Relaxed structures from a DFT study of Ti substituting for Al at the coincidence interface of NiAl(110) with Si-terminated 3C-SiC(111)

They can include metastable forms and reference structures, such as a clean host or a free molecule. Learned potentials proposed many of the starting structures, and made any amorphous part.

A periodic cell (Al59C56Ni60Si56Ti), relaxed in r2SCAN with the first 48 atoms held:
232
Lattice="0 8.0993 0 -14.3177 0 0 -0.8607 0.5559 22.5271" pbc="T T T"
Ni -14.124 4.299 0.047
Ni -2.781 4.528 0.047
Al -9.763 6.338 0.011
Al -7.002 6.496 0.005
Ni -11.021 0.296 0.065
Ni -5.818 0.423 0.099
Ni -11.247 4.211 0.06
Ni -5.642 4.622 0.052
Ni -8.423 0.362 0.175
Si -0.983 2.911 19.941
Si -4.018 3.498 19.939
Si -2.995 0.574 19.981
Si -6.059 1.154 20.046
Si -12.248 2.318 19.992
Si -7.07 4.089 19.998
Si -10.185 4.643 19.998
Si -13.252 5.197 19.985
Si -1.98 5.768 19.963
Si -5.034 6.35 19.972
Si -8.126 6.944 19.963
Si -11.228 7.547 19.997
Si -14.271 8.115 19.969
Si -9.154 1.729 20.083
C -5.705 2.917 20.533
C -12.92 6.954 20.512
C -13.958 1.771 20.632
C -2.678 2.324 20.575
C -11.867 4.051 20.627
C -14.94 4.632 20.563
C -3.672 5.217 20.558
C -6.752 5.821 20.614
C -9.829 6.373 20.64
C -1.64 7.537 20.566
C -7.776 0.564 20.729
C -10.888 1.192 20.685
C -8.787 3.513 20.653
C -4.682 8.102 20.661
Ni -14.864 0.825 22.399
Ni -3.714 1.017 22.411
Al -13.605 2.851 22.443
Al -10.721 2.905 22.385
Al -2.242 3.004 22.447
Ni -9.293 4.966 22.406
Al -13.447 6.874 22.447
Al -7.948 3.015 22.503
Al -5.167 3.062 22.468
Al -2.092 6.977 22.46
Al -5.022 7.127 22.519
Al -1.287 0.378 1.843
Al -12.698 0.332 1.912
Al -4.194 0.424 1.944
Ni -14.187 2.372 1.927
Ni -2.79 2.428 1.885
Ni -5.658 2.454 1.94
Ni -14.11 6.425 1.865
Ni -11.246 6.394 1.934
Ni -2.707 6.472 1.935
Ni -11.278 2.33 1.976
Ni -8.478 2.392 1.974
Al -12.708 4.379 1.979
Al -9.846 4.39 1.99
Al -7.058 4.447 1.994
Al -1.292 4.426 1.958
Al -4.191 4.466 1.991
Ni -8.432 6.463 2.036
Ni -5.615 6.508 2.027
Al -9.853 0.352 2.097
Al -7.05 0.407 2.112
Ni -14.178 0.402 3.893
Ni -2.726 0.365 3.897
Al -1.332 2.4 3.943
Al -1.264 6.466 3.938
Ni -11.328 0.402 4.027
Ni -5.6 0.368 4.033
Al -12.753 2.399 3.977
Al -9.876 2.412 4.049
Al -4.182 2.411 3.99
Ni -14.173 4.417 3.968
Ni -11.311 4.414 3.996
Ni -8.463 4.438 4.018
Ni -2.738 4.449 3.98
Ni -5.617 4.457 3.995
Al -12.739 6.456 3.981
Al -4.157 6.469 3.992
Ni -8.467 0.379 4.124
Al -7.032 2.419 4.056
Al -9.904 6.446 4.057
Al -7.043 6.457 4.068
Al -1.307 0.39 5.925
Al -12.789 0.393 6.002
Al -4.143 0.387 5.981
Ni -14.222 2.426 5.973
Ni -11.344 2.429 6.034
Ni -2.753 2.433 6.035
Al -4.187 4.425 5.991
Al -1.302 4.437 5.954
Al -12.762 4.453 6.008
Ni -2.711 6.444 5.986
Ni -14.197 6.456 6.013
Ni -5.596 6.459 6.045
Al -9.922 0.396 6.089
Al -7.024 0.391 6.094
Ni -8.465 2.394 6.113
Ni -5.586 2.391 6.091
Al -9.906 4.445 6.073
Al -7.039 4.423 6.065
Ni -11.352 6.485 6.084
Ni -8.481 6.471 6.096
Ni -2.712 0.315 7.943
Ni -2.726 4.467 7.941
Ni -5.521 0.342 8.044
Ni -14.265 0.451 7.978
Al -12.849 2.435 7.997
Al -1.383 2.409 8.04
Ni -14.263 4.427 7.986
Al -4.118 6.441 8.011
Ni -11.365 0.446 8.082
Ni -8.506 0.413 8.124
Al -9.929 2.442 8.128
Al -6.99 2.407 8.146
Al -4.132 2.382 8.135
Ni -8.471 4.447 8.119
Ni -5.556 4.428 8.062
Ni -11.402 4.451 8.091
Al -12.82 6.497 8.089
Al -9.944 6.494 8.134
Al -7.018 6.467 8.085
Al -1.273 6.469 8.051
Al -4.1 0.337 10.034
Al -12.881 0.416 9.999
Al -1.355 0.395 10.001
Ni -11.602 2.423 10.014
Ni -14.374 2.481 10.044
Al -4.12 4.395 10.016
Al -1.375 4.414 10.003
Al -12.872 4.488 10.014
Ni -5.442 6.432 10.018
Al -6.983 0.371 10.075
Ni -8.463 2.393 10.133
Al -9.947 4.471 10.077
Al -7.01 4.501 10.059
Ni -2.653 6.375 10.064
Ni -11.414 6.571 10.149
Ni -8.435 6.596 10.07
Ti -10.013 0.491 10.267
Ni -5.513 2.314 10.275
Ni -14.241 6.54 10.303
Ni -2.758 2.323 10.834
Si -12.168 2.287 12.296
Si -2.042 5.787 12.335
Si -5.112 6.344 12.325
Si -6.054 1.157 12.442
Si -9.044 1.76 12.412
Si -0.919 2.854 12.354
Si -13.272 5.213 12.425
Si -8.167 6.899 12.381
Si -11.201 7.383 12.422
Si -14.251 7.984 12.407
Si -3.007 0.541 12.476
Si -4.08 3.434 12.486
Si -7.124 4.023 12.497
Si -10.174 4.606 12.506
C -10.799 1.101 12.943
C -13.884 1.674 12.979
C -2.654 2.3 13.044
C -0.66 4.608 13.015
C -3.73 5.197 13.025
C -4.711 8.072 13.05
C -7.752 0.548 13.072
C -5.755 2.877 13.128
C -8.804 3.459 13.146
C -11.895 4.017 13.055
C -6.779 5.781 13.076
C -9.825 6.33 13.144
C -12.887 6.906 13.123
C -1.649 7.492 13.062
Si -10.824 1.123 14.909
Si -13.907 1.707 14.904
Si -11.885 4.022 14.949
Si -0.641 4.608 14.92
Si -3.711 5.195 14.93
Si -4.716 8.076 14.949
Si -7.77 0.557 14.965
Si -2.668 2.301 14.951
Si -5.748 2.875 15.007
Si -8.805 3.452 15.011
Si -6.768 5.776 14.96
Si -9.823 6.341 14.998
Si -12.888 6.913 14.983
Si -1.647 7.496 14.951
C -1.299 1.147 15.541
C -13.589 3.449 15.544
C -2.337 4.045 15.544
C -12.534 0.57 15.551
C -4.368 1.719 15.575
C -7.443 2.293 15.627
C -10.515 2.863 15.583
C -5.4 4.627 15.582
C -8.457 5.198 15.615
C -11.527 5.761 15.601
C -14.599 6.345 15.567
C -3.35 6.93 15.562
C -6.41 7.512 15.588
C -9.475 8.095 15.59
Si -1.311 1.154 17.44
Si -13.589 3.466 17.444
Si -2.333 4.054 17.437
Si -12.554 0.577 17.456
Si -4.375 1.726 17.474
Si -7.441 2.302 17.519
Si -10.515 2.877 17.492
Si -5.396 4.63 17.468
Si -8.46 5.198 17.489
Si -11.535 5.769 17.483
Si -14.6 6.354 17.46
Si -3.348 6.938 17.457
Si -6.412 7.521 17.475
Si -9.489 8.107 17.485
C -3.009 0.58 18.079
C -6.076 1.146 18.13
C -12.225 2.315 18.098
C -0.972 2.896 18.052
C -4.024 3.477 18.052
C -7.095 4.057 18.106
C -10.162 4.623 18.108
C -13.234 5.195 18.077
C -1.982 5.791 18.062
C -5.049 6.376 18.085
C -8.12 6.954 18.095
C -11.183 7.527 18.101
C -14.261 8.115 18.064
C -9.148 1.734 18.162

A periodic cell (Al59C56Ni60Si56Ti), relaxed in r2SCAN with the first 48 atoms held:
232
Lattice="0 8.0993 0 -14.3177 0 0 -0.8607 0.5559 22.5271" pbc="T T T"
Ni -14.124 4.299 0.047
Ni -2.781 4.528 0.047
Al -9.763 6.338 0.011
Al -7.002 6.496 0.005
Ni -11.021 0.296 0.065
Ni -5.818 0.423 0.099
Ni -11.247 4.211 0.06
Ni -5.642 4.622 0.052
Ni -8.423 0.362 0.175
Si -0.983 2.911 19.941
Si -4.018 3.498 19.939
Si -2.995 0.574 19.981
Si -6.059 1.154 20.046
Si -12.248 2.318 19.992
Si -7.07 4.089 19.998
Si -10.185 4.643 19.998
Si -13.252 5.197 19.985
Si -1.98 5.768 19.963
Si -5.034 6.35 19.972
Si -8.126 6.944 19.963
Si -11.228 7.547 19.997
Si -14.271 8.115 19.969
Si -9.154 1.729 20.083
C -5.705 2.917 20.533
C -12.92 6.954 20.512
C -13.958 1.771 20.632
C -2.678 2.324 20.575
C -11.867 4.051 20.627
C -14.94 4.632 20.563
C -3.672 5.217 20.558
C -6.752 5.821 20.614
C -9.829 6.373 20.64
C -1.64 7.537 20.566
C -7.776 0.564 20.729
C -10.888 1.192 20.685
C -8.787 3.513 20.653
C -4.682 8.102 20.661
Ni -14.864 0.825 22.399
Ni -3.714 1.017 22.411
Al -13.605 2.851 22.443
Al -10.721 2.905 22.385
Al -2.242 3.004 22.447
Ni -9.293 4.966 22.406
Al -13.447 6.874 22.447
Al -7.948 3.015 22.503
Al -5.167 3.062 22.468
Al -2.092 6.977 22.46
Al -5.022 7.127 22.519
Al -1.263 0.363 1.842
Al -12.677 0.314 1.907
Al -4.157 0.406 1.946
Ni -14.166 2.355 1.931
Ni -5.625 2.434 1.944
Ni -2.76 2.412 1.89
Ni -14.094 6.411 1.867
Ni -11.228 6.383 1.932
Ni -2.676 6.452 1.939
Ni -11.253 2.312 1.976
Ni -8.448 2.367 1.98
Al -12.69 4.36 1.985
Al -9.823 4.369 1.991
Al -7.023 4.425 2
Al -4.156 4.444 1.998
Al -1.265 4.405 1.968
Ni -8.401 6.438 2.03
Ni -5.572 6.488 2.026
Al -9.827 0.327 2.094
Al -7.014 0.38 2.112
Ni -2.661 0.32 3.903
Ni -14.137 0.35 3.886
Ni -11.291 0.345 4.016
Ni -5.517 0.32 4.026
Al -12.711 2.348 3.983
Al -9.828 2.36 4.043
Al -6.962 2.373 4.048
Al -4.105 2.366 4.006
Al -1.271 2.354 3.967
Ni -14.123 4.369 4.002
Ni -11.272 4.357 4.008
Ni -8.409 4.385 4.014
Ni -5.54 4.407 4.004
Ni -2.661 4.402 4.007
Al -12.696 6.405 3.982
Al -9.851 6.393 4.044
Al -4.085 6.419 3.998
Al -1.207 6.417 3.954
Ni -8.402 0.331 4.109
Al -6.975 6.405 4.058
Al -1.216 0.321 5.949
Al -12.721 0.32 6.009
Al -4.039 0.32 5.991
Ni -11.283 2.335 6.032
Ni -14.132 2.352 6.009
Al -12.685 4.375 6.048
Al -6.946 4.356 6.045
Al -4.085 4.354 6.017
Al -1.194 4.363 6.02
Ni -14.107 6.38 6.038
Ni -5.494 6.389 6.036
Ni -2.614 6.366 6.008
Al -9.848 0.322 6.05
Al -6.913 0.322 6.055
Ni -8.371 2.32 6.081
Ni -5.483 2.323 6.093
Ni -2.638 2.364 6.084
Al -9.834 4.373 6.054
Ni -11.287 6.416 6.064
Ni -8.396 6.412 6.075
Ni -2.596 0.219 7.973
Ni -8.347 0.315 8.023
Ni -5.42 0.268 8.031
Ni -14.145 0.352 8.014
Ni -11.274 0.356 8.031
Ni -2.608 4.376 7.996
Al -4.025 6.351 8.023
Al -9.82 2.348 8.058
Al -6.898 2.324 8.128
Al -1.243 2.333 8.114
Al -12.712 2.353 8.061
Ni -14.071 4.345 8.126
Ni -5.47 4.339 8.068
Ni -11.288 4.362 8.113
Ni -8.365 4.359 8.066
Al -12.692 6.384 8.14
Al -9.84 6.395 8.086
Al -6.911 6.372 8.054
Al -1.151 6.369 8.082
Al -4.02 2.303 8.154
Al -12.715 0.314 10.002
Al -9.765 0.291 10.03
Al -6.874 0.275 10.037
Al -1.235 0.298 10.043
Ni -11.297 2.271 10.038
Al -4.028 4.329 10.023
Al -9.741 4.398 10.018
Al -6.924 4.378 10.045
Ni -5.399 6.358 10.013
Ni -8.314 6.478 10.049
Al -4.002 8.341 10.032
Ni -8.451 2.25 10.089
Ni -14.154 2.385 10.127
Al -1.199 4.344 10.082
Ni -2.558 6.284 10.056
Ni -5.453 2.226 10.235
Ni -11.26 6.53 10.183
Ti -12.49 4.319 10.343
Ni -14.056 6.393 10.319
Ni -2.726 2.26 10.86
Si -12.272 2.271 12.317
Si -2.128 5.795 12.348
Si -5.173 6.34 12.328
Si -6.126 1.164 12.419
Si -9.182 1.733 12.352
Si -0.976 2.877 12.4
Si -10.274 4.651 12.446
Si -8.207 6.891 12.362
Si -11.259 7.443 12.407
Si -14.322 8.032 12.437
Si -3.067 0.546 12.493
Si -4.144 3.431 12.479
Si -7.194 4.034 12.475
Si -13.447 5.328 12.454
C -12.02 4.07 12.939
C -7.838 0.556 13.032
C -10.899 1.132 13.004
C -13.962 1.699 13.033
C -3.799 5.196 13.035
C -4.779 8.076 13.046
C -2.72 2.308 13.056
C -5.827 2.88 13.116
C -8.907 3.464 13.072
C -0.761 4.635 13.064
C -6.838 5.78 13.08
C -9.89 6.353 13.107
C -1.712 7.499 13.078
C -12.95 6.969 13.154
Si -7.835 0.568 14.937
Si -10.9 1.148 14.923
Si -13.966 1.721 14.938
Si -11.959 4.055 14.911
Si -0.709 4.627 14.948
Si -3.765 5.2 14.936
Si -4.772 8.083 14.944
Si -2.721 2.31 14.962
Si -5.805 2.882 14.994
Si -8.875 3.466 14.965
Si -6.819 5.783 14.955
Si -9.877 6.359 14.974
Si -12.945 6.948 15.003
Si -1.7 7.506 14.963
C -13.64 3.472 15.542
C -12.592 0.592 15.587
C -1.353 1.156 15.558
C -4.422 1.727 15.573
C -7.507 2.307 15.598
C -10.582 2.898 15.557
C -2.393 4.052 15.561
C -5.452 4.632 15.582
C -8.513 5.206 15.592
C -11.579 5.778 15.58
C -14.649 6.362 15.583
C -3.402 6.937 15.565
C -6.467 7.525 15.576
C -9.533 8.11 15.579
Si -13.614 3.478 17.447
Si -2.367 4.059 17.446
Si -12.587 0.587 17.472
Si -1.344 1.16 17.451
Si -4.41 1.732 17.473
Si -7.479 2.311 17.503
Si -10.55 2.895 17.48
Si -5.428 4.634 17.467
Si -8.492 5.203 17.476
Si -11.564 5.777 17.476
Si -14.631 6.365 17.471
Si -3.381 6.944 17.458
Si -6.446 7.529 17.467
Si -9.519 8.114 17.476
C -3.039 0.586 18.082
C -6.109 1.154 18.123
C -9.179 1.744 18.149
C -12.25 2.326 18.1
C -0.996 2.904 18.053
C -4.054 3.481 18.055
C -7.125 4.062 18.1
C -10.188 4.633 18.103
C -13.257 5.205 18.077
C -2.01 5.797 18.066
C -5.079 6.382 18.082
C -8.149 6.958 18.088
C -11.209 7.532 18.098
C -14.29 8.123 18.074

A periodic cell (Al59C56Ni60Si56Ti), relaxed in r2SCAN with the first 48 atoms held:
232
Lattice="0 8.0993 0 -14.3177 0 0 -0.8607 0.5559 22.5271" pbc="T T T"
Ni -14.124 4.299 0.047
Ni -2.781 4.528 0.047
Al -9.763 6.338 0.011
Al -7.002 6.496 0.005
Ni -11.021 0.296 0.065
Ni -5.818 0.423 0.099
Ni -11.247 4.211 0.06
Ni -5.642 4.622 0.052
Ni -8.423 0.362 0.175
Si -0.983 2.911 19.941
Si -4.018 3.498 19.939
Si -2.995 0.574 19.981
Si -6.059 1.154 20.046
Si -12.248 2.318 19.992
Si -7.07 4.089 19.998
Si -10.185 4.643 19.998
Si -13.252 5.197 19.985
Si -1.98 5.768 19.963
Si -5.034 6.35 19.972
Si -8.126 6.944 19.963
Si -11.228 7.547 19.997
Si -14.271 8.115 19.969
Si -9.154 1.729 20.083
C -5.705 2.917 20.533
C -12.92 6.954 20.512
C -13.958 1.771 20.632
C -2.678 2.324 20.575
C -11.867 4.051 20.627
C -14.94 4.632 20.563
C -3.672 5.217 20.558
C -6.752 5.821 20.614
C -9.829 6.373 20.64
C -1.64 7.537 20.566
C -7.776 0.564 20.729
C -10.888 1.192 20.685
C -8.787 3.513 20.653
C -4.682 8.102 20.661
Ni -14.864 0.825 22.399
Ni -3.714 1.017 22.411
Al -13.605 2.851 22.443
Al -10.721 2.905 22.385
Al -2.242 3.004 22.447
Ni -9.293 4.966 22.406
Al -13.447 6.874 22.447
Al -7.948 3.015 22.503
Al -5.167 3.062 22.468
Al -2.092 6.977 22.46
Al -5.022 7.127 22.519
Al -1.28 0.371 1.838
Al -12.692 0.324 1.905
Al -4.181 0.418 1.942
Ni -14.181 2.365 1.927
Ni -5.647 2.445 1.942
Ni -2.78 2.422 1.886
Ni -14.104 6.416 1.863
Ni -11.24 6.39 1.932
Ni -2.699 6.463 1.935
Ni -11.271 2.324 1.973
Ni -8.469 2.378 1.975
Al -12.702 4.371 1.976
Al -9.838 4.381 1.987
Al -7.048 4.437 1.992
Al -1.283 4.418 1.955
Al -4.182 4.455 1.992
Ni -8.421 6.452 2.03
Ni -5.6 6.499 2.027
Al -9.845 0.342 2.091
Al -7.039 0.395 2.107
Ni -14.169 0.382 3.882
Ni -2.702 0.351 3.892
Al -1.314 2.38 3.948
Al -1.244 6.448 3.937
Ni -11.322 0.381 4.01
Ni -5.572 0.35 4.019
Al -12.742 2.378 3.973
Al -9.864 2.389 4.037
Al -7.008 2.401 4.049
Al -4.158 2.393 3.999
Ni -14.16 4.396 3.97
Ni -11.3 4.387 3.99
Ni -8.447 4.414 4.013
Ni -5.597 4.435 3.992
Ni -2.71 4.425 3.973
Al -12.724 6.434 3.973
Al -9.89 6.424 4.043
Al -4.131 6.448 3.997
Ni -8.446 0.362 4.107
Al -7.026 6.435 4.058
Al -1.271 0.356 5.936
Al -12.772 0.363 5.989
Al -4.111 0.364 5.982
Ni -14.19 2.402 5.982
Ni -11.328 2.388 6.026
Ni -2.703 2.396 6.05
Al -12.736 4.421 6.007
Al -4.155 4.386 5.995
Al -1.275 4.411 5.966
Ni -14.156 6.421 6.011
Ni -5.562 6.427 6.039
Ni -2.68 6.413 5.997
Al -9.907 0.363 6.053
Al -6.983 0.356 6.067
Ni -8.439 2.36 6.088
Ni -5.565 2.363 6.09
Al -9.883 4.414 6.052
Al -7.014 4.397 6.062
Ni -11.333 6.45 6.07
Ni -8.468 6.452 6.08
Ni -5.514 0.322 8.047
Ni -2.658 0.291 7.959
Ni -14.198 0.423 7.999
Ni -11.357 0.416 8.026
Ni -8.447 0.366 8.038
Al -12.794 2.41 8.018
Ni -14.206 4.389 7.997
Ni -2.682 4.427 7.959
Ti -4.099 6.409 8.046
Al -4.098 2.349 8.134
Al -9.912 2.399 8.082
Al -6.994 2.369 8.139
Al -1.323 2.379 8.07
Ni -11.355 4.415 8.073
Ni -8.468 4.392 8.109
Ni -5.545 4.369 8.084
Al -9.911 6.447 8.104
Al -7.006 6.414 8.068
Al -1.214 6.436 8.058
Al -12.771 6.464 8.099
Al -4.073 0.316 10.048
Al -12.782 0.403 10.015
Al -1.292 0.358 10.026
Ni -11.491 2.409 10.043
Al -4.097 4.356 10.032
Al -1.314 4.384 10.022
Al -12.79 4.461 10.021
Ni -5.485 6.405 10.04
Al -6.982 0.33 10.055
Al -9.9 0.376 10.054
Ni -8.553 2.305 10.104
Ni -14.28 2.452 10.071
Al -9.917 4.448 10.06
Al -7.018 4.424 10.057
Ni -2.589 6.341 10.069
Ni -8.405 6.522 10.073
Ni -11.334 6.586 10.171
Ni -5.531 2.267 10.254
Ni -14.126 6.505 10.324
Ni -2.729 2.299 10.845
Si -12.195 2.292 12.323
Si -2.052 5.786 12.346
Si -5.131 6.336 12.35
Si -6.08 1.159 12.426
Si -9.134 1.734 12.381
Si -0.932 2.857 12.379
Si -13.292 5.235 12.433
Si -8.166 6.888 12.38
Si -11.2 7.439 12.417
Si -14.261 7.999 12.425
Si -3.018 0.54 12.483
Si -4.092 3.432 12.486
Si -7.146 4.024 12.496
Si -10.201 4.624 12.495
C -7.787 0.552 13.04
C -10.846 1.123 13.018
C -13.905 1.684 13.006
C -0.673 4.614 13.027
C -3.741 5.197 13.03
C -4.731 8.073 13.045
C -2.672 2.301 13.053
C -5.772 2.875 13.12
C -8.837 3.45 13.114
C -11.919 4.035 13.052
C -6.793 5.774 13.092
C -9.838 6.347 13.127
C -12.891 6.923 13.129
C -1.66 7.494 13.072
Si -7.795 0.562 14.947
Si -10.857 1.139 14.933
Si -13.923 1.711 14.923
Si -0.653 4.613 14.929
Si -3.723 5.196 14.935
Si -4.732 8.078 14.948
Si -2.682 2.303 14.958
Si -5.764 2.875 15.001
Si -8.828 3.453 14.993
Si -11.9 4.034 14.952
Si -6.782 5.776 14.967
Si -9.838 6.353 14.989
Si -12.9 6.924 14.99
Si -1.659 7.499 14.958
C -2.349 4.047 15.548
C -12.557 0.575 15.576
C -1.315 1.15 15.552
C -4.384 1.721 15.575
C -7.461 2.297 15.614
C -10.531 2.878 15.593
C -13.601 3.456 15.552
C -5.412 4.627 15.584
C -8.474 5.2 15.606
C -11.538 5.77 15.601
C -14.61 6.35 15.572
C -3.364 6.933 15.563
C -6.429 7.519 15.581
C -9.492 8.103 15.592
Si -1.32 1.156 17.447
Si -13.595 3.47 17.449
Si -2.341 4.055 17.44
Si -12.567 0.58 17.467
Si -4.386 1.728 17.474
Si -7.452 2.305 17.513
Si -10.523 2.885 17.496
Si -5.404 4.63 17.468
Si -8.47 5.199 17.484
Si -11.541 5.775 17.485
Si -14.607 6.358 17.464
Si -3.358 6.94 17.458
Si -6.423 7.526 17.471
Si -9.496 8.11 17.484
C -3.018 0.582 18.081
C -6.086 1.149 18.128
C -12.232 2.318 18.103
C -0.979 2.898 18.055
C -4.032 3.478 18.053
C -7.103 4.059 18.103
C -10.168 4.628 18.111
C -13.239 5.199 18.079
C -1.99 5.793 18.063
C -5.058 6.378 18.083
C -8.128 6.955 18.093
C -11.189 7.531 18.104
C -14.272 8.117 18.071
C -9.155 1.738 18.162

A periodic cell (Al59C56Ni60Si56Ti), relaxed in r2SCAN with the first 48 atoms held:
232
Lattice="0 8.0993 0 -14.3177 0 0 -0.8607 0.5559 22.5271" pbc="T T T"
Ni -14.124 4.299 0.047
Ni -2.781 4.528 0.047
Al -9.763 6.338 0.011
Al -7.002 6.496 0.005
Ni -11.021 0.296 0.065
Ni -5.818 0.423 0.099
Ni -11.247 4.211 0.06
Ni -5.642 4.622 0.052
Ni -8.423 0.362 0.175
Si -0.983 2.911 19.941
Si -4.018 3.498 19.939
Si -2.995 0.574 19.981
Si -6.059 1.154 20.046
Si -12.248 2.318 19.992
Si -7.07 4.089 19.998
Si -10.185 4.643 19.998
Si -13.252 5.197 19.985
Si -1.98 5.768 19.963
Si -5.034 6.35 19.972
Si -8.126 6.944 19.963
Si -11.228 7.547 19.997
Si -14.271 8.115 19.969
Si -9.154 1.729 20.083
C -5.705 2.917 20.533
C -12.92 6.954 20.512
C -13.958 1.771 20.632
C -2.678 2.324 20.575
C -11.867 4.051 20.627
C -14.94 4.632 20.563
C -3.672 5.217 20.558
C -6.752 5.821 20.614
C -9.829 6.373 20.64
C -1.64 7.537 20.566
C -7.776 0.564 20.729
C -10.888 1.192 20.685
C -8.787 3.513 20.653
C -4.682 8.102 20.661
Ni -14.864 0.825 22.399
Ni -3.714 1.017 22.411
Al -13.605 2.851 22.443
Al -10.721 2.905 22.385
Al -2.242 3.004 22.447
Ni -9.293 4.966 22.406
Al -13.447 6.874 22.447
Al -7.948 3.015 22.503
Al -5.167 3.062 22.468
Al -2.092 6.977 22.46
Al -5.022 7.127 22.519
Al -1.265 0.407 1.842
Al -12.683 0.364 1.913
Al -4.175 0.454 1.938
Ni -14.169 2.404 1.939
Ni -5.64 2.481 1.944
Ni -2.772 2.453 1.891
Ni -14.093 6.449 1.861
Ni -11.228 6.43 1.934
Ni -2.691 6.5 1.929
Ni -11.263 2.36 1.981
Ni -8.464 2.42 1.973
Al -12.687 4.413 1.98
Al -9.828 4.423 1.997
Al -7.041 4.476 2.004
Al -4.174 4.498 1.999
Al -1.28 4.457 1.961
Ni -8.415 6.494 2.038
Ni -5.6 6.534 2.025
Al -9.838 0.391 2.094
Al -7.033 0.444 2.106
Ni -2.691 0.447 3.892
Ni -14.145 0.482 3.898
Al -1.227 6.543 3.93
Ni -11.294 0.479 4.028
Ni -5.558 0.455 4.011
Al -12.713 2.479 3.99
Al -4.147 2.496 4
Al -1.297 2.481 3.953
Ni -14.137 4.492 3.966
Ni -11.273 4.494 4.01
Ni -8.426 4.526 4.045
Ni -5.583 4.54 4.021
Ni -2.704 4.53 3.999
Al -12.707 6.532 3.972
Al -4.12 6.549 3.985
Ni -8.426 0.467 4.109
Al -9.839 2.494 4.055
Al -6.997 2.503 4.059
Al -9.866 6.525 4.052
Al -7.004 6.541 4.066
Al -1.252 0.509 5.925
Al -12.739 0.517 5.998
Al -4.094 0.515 5.972
Ni -14.167 2.547 5.987
Ni -2.699 2.563 6.047
Al -4.145 4.548 6.016
Al -12.711 4.568 6.016
Al -1.242 4.558 5.962
Ni -14.139 6.582 6.01
Ni -5.539 6.589 6.028
Ni -2.652 6.567 5.97
Al -9.859 0.524 6.071
Al -6.953 0.52 6.081
Ni -11.277 2.543 6.066
Ni -8.397 2.514 6.127
Ni -5.546 2.537 6.106
Al -9.837 4.562 6.092
Al -6.991 4.552 6.103
Ni -11.307 6.608 6.057
Ni -8.426 6.603 6.078
Ni -2.636 0.472 7.931
Ni -2.657 4.596 7.94
Ni -5.443 0.499 8.045
Ni -14.187 0.606 7.977
Ni -11.309 0.614 8.031
Al -12.767 2.593 8.025
Ni -14.193 4.569 8.004
Al -4.023 6.582 7.978
Ni -8.393 0.561 8.076
Al -4.084 2.547 8.139
Al -1.317 2.555 8.061
Ni -11.329 4.593 8.092
Ni -5.532 4.605 8.136
Al -12.754 6.645 8.086
Al -9.9 6.638 8.065
Al -6.94 6.639 8.071
Al -1.203 6.608 8.051
Al -9.819 2.624 8.158
Al -6.935 2.594 8.229
Ni -8.349 4.64 8.219
Al -6.89 0.478 10.049
Al -3.991 0.52 9.998
Al -1.247 0.532 9.997
Al -12.771 0.598 10.011
Ni -14.263 2.616 10.04
Al -4.02 4.528 10.031
Al -1.281 4.549 10.019
Al -12.767 4.667 10.028
Ni -5.234 6.6 9.982
Ni -8.53 6.781 10.016
Al -9.87 0.687 10.07
Ni -11.486 2.593 10.064
Al -9.902 4.677 10.088
Ni -2.546 6.51 10.086
Ni -11.319 6.827 10.102
Ni -5.448 2.524 10.322
Ni -8.331 2.65 10.303
Ni -14.13 6.707 10.29
Ti -6.951 5.047 10.36
Ni -2.679 2.424 10.819
Si -12.216 2.273 12.336
Si -5.113 6.309 12.296
Si -8.231 6.857 12.333
Si -3.034 0.52 12.448
Si -6.105 1.097 12.438
Si -9.171 1.679 12.438
Si -0.946 2.851 12.369
Si -13.304 5.206 12.448
Si -2.076 5.771 12.351
Si -11.229 7.411 12.391
Si -14.281 7.976 12.412
Si -4.144 3.404 12.453
Si -7.234 3.808 12.501
Si -10.223 4.563 12.518
C -6.83 5.666 12.917
C -10.884 1.082 13.037
C -13.93 1.664 13.001
C -2.704 2.282 13.034
C -0.691 4.602 13.026
C -3.766 5.163 13.019
C -4.748 8.032 13.032
C -7.813 0.493 13.05
C -5.798 2.799 13.147
C -11.941 4.005 13.075
C -9.867 6.306 13.116
C -12.913 6.898 13.126
C -1.681 7.478 13.068
C -8.905 3.377 13.191
Si -10.884 1.109 14.945
Si -13.943 1.691 14.92
Si -2.7 2.284 14.942
Si -0.671 4.598 14.928
Si -3.739 5.171 14.921
Si -6.805 5.715 14.893
Si -4.744 8.045 14.934
Si -7.816 0.52 14.95
Si -5.779 2.83 15.013
Si -8.861 3.407 15.039
Si -11.919 4.009 14.969
Si -9.86 6.325 14.978
Si -12.918 6.904 14.985
Si -1.678 7.481 14.952
C -1.334 1.132 15.546
C -2.367 4.027 15.542
C -6.446 7.462 15.539
C -12.58 0.553 15.581
C -4.395 1.687 15.574
C -7.477 2.256 15.627
C -10.561 2.845 15.622
C -13.623 3.437 15.555
C -5.434 4.595 15.555
C -8.487 5.17 15.586
C -11.554 5.75 15.602
C -14.628 6.333 15.572
C -3.38 6.906 15.558
C -9.512 8.072 15.594
Si -1.332 1.144 17.443
Si -2.353 4.042 17.435
Si -12.58 0.566 17.47
Si -4.392 1.708 17.472
Si -7.461 2.281 17.519
Si -10.539 2.867 17.511
Si -13.609 3.458 17.451
Si -5.418 4.615 17.456
Si -8.474 5.185 17.476
Si -11.551 5.763 17.485
Si -14.618 6.346 17.463
Si -3.367 6.924 17.453
Si -6.432 7.495 17.454
Si -9.507 8.092 17.485
C -4.044 3.465 18.045
C -3.026 0.568 18.081
C -6.093 1.124 18.119
C -12.247 2.306 18.109
C -0.991 2.887 18.054
C -7.111 4.042 18.099
C -10.174 4.617 18.108
C -13.248 5.189 18.078
C -1.999 5.78 18.061
C -5.066 6.361 18.076
C -8.135 6.939 18.088
C -11.199 7.519 18.104
C -14.283 8.106 18.071
C -9.164 1.721 18.166
